First-principles data

At the PBE0 level, ordered In₀.₅Al₀.₅SbO₄ in C2/c, no. 15 shows a magnetic moment of 0.00 μB/atom.

According to r²SCAN+D4, CuScTe₂ in I4̄2d, no. 122 has a magnetic moment of 0.00 μB/atom.

At the HSE06 trap levels in a Markov noise model with charge-sheet steps level, threefold-coordinated F in 3.2 nm HfO₂ on 1.3 nm SiO₂ with a +0.2 V dipole shows a common logarithm of the RTN level in µV of 2.28.

According to r2SCAN, antiperovskite Mg₃AsN in Pm3̄m, no. 221 has a computed bandgap of 2.08 eV.

According to r2SCAN, ThPt₆B₂ in P6̄m2, no. 187 has a ρ of 15.61 g cm⁻³, a ΔE vs. competing phases of 95 meV/atom, an E_coh per atom of 6.49 eV/atom and a DOS at the Fermi level of 0.25 per eV per atom.

According to r2SCAN, Si: the Si(001) surface with 1 P and 1 H added, and 3 Si removed, structure 68e887 has a net change in energy since the start of -0.76 eV.

According to r2SCAN, TmAl₃S₆ in I422, no. 97 (remark: 4f moments left out) has a magnetic moment of 0.00 μB/atom.

According to r2SCAN, LaPt₂Al₂ in P4/nmm, no. 129 has a magnetic moment of 0.00 μB/atom.

According to r2SCAN, Hf₂Ge₃Sb in P4mm, no. 99 has an E_form of -0.41 eV/atom.

At the r²SCAN+rVV10 level, a (001)-oriented surface of SrLa₂Rh₃Si₃ in Pmmn, no. 59 shows a surface energy σ of 0.53 J/m^2.

At the r²SCAN+rVV10 level, Ba₃In₂O₅Cl₂ in I4/mmm, no. 139 shows a magnetic moment of 0.00 μB/atom.

As measured, Zr2Ni (I4/mcm) has a density of 7.234 g/cm³ (single crystal, 293 K). According to r2SCAN, Zr₂Ni in Cmcm, no. 63 has a ρ of 7.07 g cm⁻³, a ΔE vs. competing phases of 74 meV/atom, an E_coh per atom of 5.58 eV/atom and a DOS at the Fermi level of 1.05 per eV per atom.

At the r²SCAN+rVV10 level, protactinium monocarbide (PaC) in Pmmm, no. 47 shows an E_form of -0.21 eV/atom.

At the VASP (PBEsol) level, 450 °C-annealed GaAs with a GaSb content of 40% and zinc doping of 10^19.18 cm⁻³ (growth conditions: 550 °C, anion share 0.5, 10^−1 bar hydrogen) (remark: an upper limit) shows a log₁₀(compensating charge density/cm⁻³) of 12.

At the HSE (25% exact exchange in Si, 33% in Ge) level, silicon containing 10^19.8 boron atoms per cm³, grown in a 10^−2 bar hydrogen atmosphere at 1000 °C and then heat-treated at 375 °C shows an acceptor level measured from the valence-band edge of 0.0283 eV.

According to r2SCAN, AgTaS₃ in Cmcm, no. 63 has a magnetic moment of 0.00 μB/atom.